First-principles data

## amorphous InGaZnO4, O atom (bonded to 1 In, 1 Ga and 2 Zn at 1.88 to 2.44 Å), defect-free, quenched sample 7
r2SCAN results
remark: such values missed their lab check; a learned potential made the glass; the sign means little, as η is near 1
C_Q(¹⁷O): -2.13 MHz
electric field gradient asymmetry parameter: 0.97